Calculated properties

Within HSE06 on r2SCAN geometries, a Zn atom (bonded to 4 O at 1.89 to 2.16 Å) in amorphous In-Ga-Zn oxide (In:Ga:Zn = 2:1:3) (defect-free, quenched sample 6) (remark: such values missed their lab check; a learned potential made the glass) is found to have a C_Q (e²qQ/h) of ⁶⁷Zn of 28.4 MHz. AlH2Cl* on Al/Cu-terminated θ-CuAl2(101) was studied in optB88-vdW//rev-vdW-DF2 (remark: the same calculation in rev-vdW-DF2 missed its lab check on binding energies), where its adsorption free energy in the harmonic approximation at 200 °C and 10 Pa equals -0.21 eV, its adsorption free energy in the harmonic approximation at 300 °C and 10 Pa equals 0.05 eV and its adsorption free energy in the harmonic approximation at 400 °C and 10 Pa equals 0.30 eV. Within r2SCAN on r2SCAN+rVV10 geometries, a C atom (bonded to 2 C and 2 Co) of intact adsorbed dicobalt hexacarbonyl tert-butylacetylene on fluorinated monoclinic HfO2(-111), with 18.3 F per nm² (coverage 0.76 per nm²) (remark: the surface is metastable, as it has a lower form; a bond of the surface opens; less sure, as electrons probably drifted into a level that the hole pulls down) is found to have a QTAIM charge of C in the presence of the core hole, including the hole's charge of -1.16 e and an adsorbate Bader electron gain in the core-hole state (overstates charge transfer) of 0.05. Within optB88-vdW on rev-vdW-DF2 geometries, an ordered monolayer of the phosphonic acid C6H6F9O3P (R-PO(OH)2 → RPO3H* + ½ H2, R = 1H,1H,2H,2H-perfluorohexyl) on bare Co(0001) surface (2.72 molecules per nm², 1 per cell) (remark: not checked against measurements; noisy by about 0.05 eV) is found to have a WF of the uncoated surface of 5.23 eV. the reaction Mo(PhMe)2* → Mo(PhMe)* + PhMe* on Mo(110) precovered with 9.1 NH per nm² (1.75 nm² cell) was studied in r2SCAN+rVV10//rev-vdW-DF2 (remark: the same calculation in rev-vdW-DF2 missed its lab check on clean surfaces' barriers; the layer has a lower arrangement that the search missed; the path may rise further; any barrier to entering the layer is left out; only an estimate, as no saddle converged), where its transition-state level on the energy profile, with the gas-phase reactant as zero equals -0.54 eV. Within r2SCAN meta-GGA, an In atom (with a share of the trapped electrons; neighbours O at 2.16, 2.20, 2.21 and 2.22 Å; nearest metal In at 2.88 Å; 1.73 Å from the defect) at an O vacancy (charge 0; the missing O was bonded to 3 In; nearest metals In at 1.6 Å, In at 1.7 Å, In at 2.0 Å and In at 3.8 Å) in amorphous In-Zn-O with In:Zn = 5:1 (remark: not checked against measurements; a learned potential made the glass; with the core hole its sign may differ) is found to have an initial-state In 1s core-level binding energy shift relative to the In average in the defect-free film of 0.93 eV and an initial-state In 1s core-level binding energy shift relative to the same atom in the defect-free structure of 0.62 eV. Within rev-vdW-DF2//r2SCAN+rVV10, the reaction HBr(g) → Br(surface) + 1/2 H2(g) on initially bare Ir(100), after adsorbing 0.9 Br per nm² (1.18 nm² cell) (remark: r2SCAN+rVV10 missed its lab check) is found to have a ΔE_r averaged over coverage from 0 to this value of -1.59 eV. Within harmonic transition-state theory on RPBE//rev-vdW-DF2, HI* dissociation into H* and I* on CO-covered Ru(0001) (CO coverage 9.8 nm⁻²) (1.02 nm² cell) (remark: the saddle is mainly another motion than the bond's breaking; the reactant is unbound in this method, so this means little) is found to have a log10 k_fwd (s⁻¹) at 200 °C of 12.1, a log10 k_fwd (s⁻¹) at 300 °C of 12.3 and a log10 k_fwd (s⁻¹) at 400 °C of 12.4. Within RPBE on r2SCAN geometries, migration of the vanadium interstitial in pentatitanium trisilicide (space group #193) (remark: not checked against measurements) is found to have a migration energy along [001] of 0.39 eV, a 3D migration barrier of 2.03 eV and a formation energy of the highest transition state for V migration, referenced to bulk V of 2.84 eV. gaseous CdCl2 (name: cadmium dichloride) was studied in binary-encounter-Bethe (BEB) theory on G0W0 levels//ωB97X-D3(BJ) (remark: not checked against measurements), where its energy of the electron-impact ionisation cross-section maximum equals 72 eV. Within r2SCAN with HSE06 band edges, Rh at the In position (Rh_{In}) in ordered In0.25Al0.75As (space group #215) (an ordered alloy) (remark: such peaks were too low in GaN) is found to have a luminescence peak if a centre of charge 0 captures an electron radiatively of 0.89 eV. Ta at the Pt position (Ta_{Pt}) in platinum dialuminide (space group #225) was studied in optB86b-vdW on r2SCAN geometries (remark: not checked against measurements), where its defect formation energy of dissolved Ta, chemical potentials fixed by bulk Ta and bulk Pt equals 4.93 eV. Within HSE06 hybrid DFT, a vacant Si site near the boundary between HfSiO4 and a Si(001) substrate (4.6 Å into the Si from interface 1, the upper (001) face of Si against HfSiO4, at a site bonded to 4 Si) (remark: one site in one model) is found to have a net spin moment, q = -2 of 0.00 μB and a d(Si–Si), shortest across the vacancy in the -2 charge state of 2.56 Å. A C atom (in C9H17HfN2; bonded to 3 H and N; one of 4 alike) of reacted HfCp(NMe2)3 (split into C9H17HfN2 (on Ge) and C2H6N (on Si)) on clean, dimerized Si0.5Ge0.5(100) with p(2x2) dimer buckling (coverage 0.82 per nm²) was studied in PBEsol ΔSCF on r2SCAN+rVV10 geometries (remark: its lab check passed, but had no case like this; one random arrangement of the alloy; other products may be lower), where its BE(C 1s) relative to E_vac of the surface prior to adsorption (single-line experimental calibration) equals 291.03 eV. A C atom (bonded to H, N and C; one of 2 alike) of intact adsorbed pyridine on bare (010)-oriented β-Ga2O3 surface (coverage 0.73 per nm²) was studied in r2SCAN ΔSCF on r2SCAN+rVV10 geometries (remark: its lab check passed, but had no case like this; the surface is metastable, as it has a lower form), where its BE(C 1s) relative to E_vac of the surface prior to adsorption (single-line experimental calibration) equals 292.15 eV. a vacuum-separated Hf0.5Zr0.5O2 (011) slab containing 8 cation planes and constructed from the non-centrosymmetric orthorhombic structure (space group Pca2_1) (polar axis c, Hf and Zr in alternate planes, with 1 NH3 taken up on each face per 37 Å² cell) was studied in r2SCAN on r2SCAN+rVV10 geometries (remark: not checked against measurements; includes the effect of the field from its faces' net charge; the bare film is only metastable; it may have no barrier to the lower form; only metastable), where its ΔE_ads per NH3 vs. the bare slab (exothermic if negative) equals -1.260 eV. Within PW6B95-D3(BJ)//ωB97X-D3(BJ), the gas-phase abstraction Cu(dmap)2 + CH3 → Cu(CH3N(CH3)CH2C(CH3)O)(dmap) + CH4 (dmap: 1-dimethylamino-2-propoxide) (remark: the same calculation in ωB97M-V missed its lab check on activation energies; spin-contaminated) is found to have an enthalpy of the singlet transition state relative to the separated reactants at 298 K of 10.1 kJ mol⁻¹. Within r2SCAN meta-GGA, interstitial P in Ru2Al3 (space group I4/mmm) (most stable site, P next to 2 Al and 4 Ru) is found to have a Bader charge on P of -1.04 e and a P Bader volume of 14.6 Å3. The band of the Si-O stretch of OH bonded to Si (mixed with the motion of the slab's own bonds; 4 modes per cell) at the reacting site after the step B-O-H* + HfCl4 → B-O-HfCl3* + HCl (earlier: BCl3 binds at O-H and loses Cl as HCl, then H2O replaces the grafted group's Cl with OH, releasing HCl (twice)) on α-cristobalite SiO2(101) surface with 4.9 single silanol groups per nm² (1.6 nm² cell) was studied in rev-vdW-DF2 (remark: not checked against measurements; the product may have lower forms), where its infrared intensity per cell for polarization perpendicular to the surface equals 120 km/mol. Within r2SCAN meta-GGA, B_N at the perfect screw dislocation in boron nitride (space group #216) (Burgers vector 1/2⟨110⟩, line along ⟨110⟩, lowest core structure found, one defect per 10.2 Å of line) (remark: this method missed its lab check in Si) is found to have a defect–dislocation binding energy at midgap E_F, q = 0 at the core and q = -1 in the bulk, positive for attraction of 2.69 eV, a segregation energy to the dislocation for charge state +1, sign chosen so that positive means attraction of 4.03 eV, a segregation energy to the dislocation for charge state 0, sign chosen so that positive means attraction of 3.28 eV, a segregation energy to the dislocation for charge state -1, sign chosen so that positive means attraction of 1.77 eV and a segregation energy to the dislocation for charge state -2, sign chosen so that positive means attraction of 1.81 eV. A foreign Ru atom on the (110) crystal face of tungsten (space group #229) (unreconstructed, with the step along [1-11], on the vicinal (5 4 -1) surface with terraces 11.6 Å wide, one Ru per 8.2 Å of step, relative to Ru in place of a top-layer W atom in the terrace's middle) was studied in r2SCAN+rVV10 on rescaled PBEsol geometries (remark: not checked against measurements), where its site energy E_site of an impurity substituting for a host W atom in the step-edge row equals -0.41 eV, its site energy E_site of an impurity substituting for an outermost-layer W atom at the bottom of the step equals 0.42 eV, its energy of the adatom site at the step, with the extra W atom at its bulk chemical potential equals 0.04 eV and its site energy as a terrace adatom (extra W atom referenced to the bulk) equals 0.26 eV. (V_O + F) near the interface of In0.5Ga0.5As(110) with overlying Al2O3 (0.3 Å into the amorphous Al2O3 from interface 1, the upper (110) face of In0.5Ga0.5As against Al2O3) was studied in r2SCAN meta-GGA (remark: one site in one model; includes a wider rearrangement of the stack; not checked against measurements), where its dissociation energy for release of a free F atom, defect charge q = 0 in both initial and final states equals 3.83 eV, its binding energy relative to an isolated F atom (positive if bound) with the Fermi level at the valence band maximum of In0.5Ga0.5As equals 4.57 eV, its energy gain on capture of a neutral F atom from vacuum (Fermi level at the centre of the In0.5Ga0.5As gap, positive if exothermic) equals 4.48 eV and its binding energy with respect to free atomic fluorine for a Fermi level at the In0.5Ga0.5As conduction-band edge (positive means favourable) equals 4.38 eV. Within G0W0@ωB97X-D3(BJ)//ωB97X-D3(BJ), gaseous Pd(PF3) (name: (trifluorophosphine)palladium) (remark: not checked against measurements) is found to have a BE of occupied level 7 (levels counted from the highest, degeneracies grouped) of 17.0 eV, a BE of occupied level 8 (levels counted from the highest, degeneracies grouped) of 18.2 eV, a BE of occupied level 9 (levels counted from the highest, degeneracies grouped) of 19.0 eV, a BE of occupied level 10 (levels counted from the highest, degeneracies grouped) of 22.2 eV, a BE of occupied level 11 (levels counted from the highest, degeneracies grouped) of 37.8 eV and a BE of occupied level 12 (levels counted from the highest, degeneracies grouped) of 39.3 eV. Within B3LYP-D4/C-PCM, the first transition state in the aqueous cleavage of the Si-O bond of Si(OH)2F-OSiH3 (a cluster model of SiO2) by F⁻ (1 further explicit water, etchant at 1 mol/L, associative path; at this point: Si-F forms) is found to have a Si–O_LG distance (LG: leaving group) of 1.631 Å, a magnitude of the imaginary vibrational frequency of 156 cm-1, a Si···F distance for the bond being formed of 2.373 Å and an angle between the incoming and leaving groups at the reaction center of 80 °. Within HSE06 hybrid DFT, a C atom (bonded to 1 C at 1.51 Å and 3 Si at 1.96 to 1.99 Å; 1.6 Å from the defect's centre; 5.5 Å into the 4H-SiC from the interface) at a Si vacancy (charge +2; 6.8 Å into the 4H-SiC from the interface) in a stack of 4H-SiC(11-20)/SiO2 interface structure (remark: one small model of the interface; atoms move off their sites) is found to have a q_IAO(C) in the ground state of -0.71 e. Within r2SCAN+rVV10, an O atom (bonded to N and Si of the surface) of adsorbed atomic O on β-Si3N4(0001) with 6.0 F and 6.0 NH per nm² (coverage 0.67 per nm²) (remark: a bond of the surface opens) is found to have an O–N bond length to the surface of 1.44 Å, an O–Si bond length to the surface of 1.64 Å and a Δz above the uppermost heavy atom of the adsorbate-free surface of -0.5 Å. Ta(CH3)3Cl2_ad → Ta(CH3)2Cl2_ad + CH3_ad on I-precovered TaSi2(10-12) (Si-term., 6.5 I_ad/nm²) (1.53 nm² cell) was studied in r2SCAN+rVV10//rev-vdW-DF2 (remark: the same calculation in rev-vdW-DF2 missed its lab check on clean surfaces' barriers; the surface itself rearranges; an adsorbed state may be short-lived; the layer rearranges into a higher form than its reference, and a lower one may exist; the search may have missed a lower arrangement of the layer; only an estimate, as no saddle converged), where its energy barrier for the surface reaction from the adsorbed initial state equals 1.80 eV. Within r2SCAN meta-GGA, Al in place of Ni at the Σ3 (111)[1-10] symmetric tilt boundary of CaF2-structure NiSi2 (one solute atom per 0.88 nm²) (remark: not checked against measurements; a lower, rearranged form isn't counted) is found to have a Δ(2γ_int) per solute atom in the Rice-Wang model, solute at its most stable site on either fracture surface (negative = embrittling) of 0.66 eV, a segregation-induced change in ideal work of fracture per unit area, solute at its most stable site on either fracture surface of 0.12 J m⁻² and an E_seg^FS (substitutional in bulk NiSi2 → lowest-energy site on either fracture surface, negative = bound) of -0.81 eV. Within B3LYP-D4/C-PCM, the aqueous oxidation of the Si-H bond of Si-H on the dimer of a nine-atom cage cut from Si(100) and capped with H (a cluster model of silicon) by peracetic acid with HF (3 further explicit waters, etchant at 1 mol/L, its parts already together, one-step oxidation) (remark: this method missed its lab check) is found to have a ΔG at 25 °C from the lower to the upper of the two points defining the ωB97M-V barrier of 115.6 kJ mol⁻¹. An ordered monolayer of the aminosilane C16H37NSi (O-H* + R-SiMe2(NMe2) → O-SiMe2R* + HNMe2, R = dodecyl) on hydroxyl-covered m-ZrO2(-111) bearing 4.5 bridging OH/nm² (2.25 molecules per nm², 1 per cell) was studied in r2SCAN+rVV10 on rev-vdW-DF2 geometries (remark: this kind of calculation missed its lab check; such changes were mostly too negative; includes a rearrangement of the surface), where its change in work function after coating, taken as the vacuum-level step with band bending neglected equals 0.18 eV. Within ωB97M-V/C-PCM//B3LYP-D4, Hf–O bond cleavage of the Hf(OH)3–OAl(OH)2(H2O) cluster (a doped/mixed HfO2 model) by HF2⁻ in water (3 further explicit waters, etchant at 1 mol/L, a path on which the metal first binds the new group) (remark: this method missed its lab check; includes the metal's uptake of water; the metal may hold too few waters; forms with a further bridge, which can be much lower, were left out) is found to have a G(reactant complex) − G(separated reactants) at 25 °C of -112.5 kJ mol⁻¹, a relative Gibbs energy of TS1 (Hf-F formation, 25 °C, separated reactants taken as zero) of -71.9 kJ mol⁻¹, a Gibbs free energy change ΔG on going from the separated reactants to the second TS (Hf–F bond formation) at 25 °C of -106.6 kJ mol⁻¹ and a Gibbs free energy of TS3 (Hf-O bond cleavage) relative to the separated reactants at 25 °C of -142.1 kJ mol⁻¹. Lu-doped tetragonal (P42/nmc) HfO2 with Lu on 6.25% of cation sites and compensating vacancies on 1.56% of O sites (clamped to the polar phase's (111) plane at -2% biaxial strain, in its own lowest orientation, one quasi-random Hf30Lu2O63 cell) was studied in DFT-LDA (remark: not checked against measurements; the tetragonal cell is distorted, and is tetragonal only on average), where its pseudocubic lattice parameter, shortest axis equals 5.002 Å, its length of the middle pseudocubic axis equals 5.012 Å and its longest pseudocubic lattice parameter equals 5.105 Å.